First-principles data

compound; case; theory; remark; quadrupole coupling C_Q of ¹⁷O [MHz]
amorphous InGaZnO4 of low density (4.75 g/cm³); O atom (bonded to 1 In, 1 Ga and 1 Zn at 1.84 to 2.09 Å), defect-free, quenched sample 7; LAK on r2SCAN geometries; "such values missed their lab check; a learned potential made the glass"; 4.59